DFT results

| compound | system | method | remark | defect level (0/-1) above EV of 4H-SiC [eV] |
|---|---|---|---|---|
| Si dangling bond (three C back bonds) near the interface of SiO2 with the polar faces of 4H-SiC | 0.8 Å deep in 4H-SiC, interface 1, Si-face (0001) 4H-SiC/SiO2 | TASK | one site in one model; one charge is only metastable; the same calculation in HSE06 failed its lab check | 2.97 |